Calculated properties

* Sr4RhAg in C2/c: PBEsol bulk modulus 24 GPa
* tetragonal AuGaMg6 in I4/mmm: AM05 density of states within about 0.2 eV of the Fermi level 0.326 states/eV per atom
* monoclinic Bi4BrCa4Cl2IO8 in Cm: HSE06 mean distance from Br to its 22 nearest neighbours 3.766 Å, mean distance from Cl to its 22 nearest neighbours 3.772 Å
* YPd2Sb in P63/mmc, (11-20) surface, 11.3 Å film: r2SCAN+SOC work function 4.07 eV
* orthorhombic Al4CuIr3La2 in C222: r2SCAN density of states within about 0.4 eV of the Fermi level 0.660 states/eV per atom
* trigonal ordered Sn0.3125Ge0.3125Si0.375 in P3m1, neutral missing Ge atom (site 3 of 5), 48-atom cell, chemical potentials of the pure elements: PET-OMat-S (machine-learned potential) formation energy -0.36 eV
* monoclinic O3PdTe in C2/m: rVV10 (remark: doubtful) hole mass (harmonic mean over directions) 1.900 m_e
* monoclinic Ca5S6Sr in C2/m: PBEsol (remark: doubtful) electron effective mass 0.40 electron masses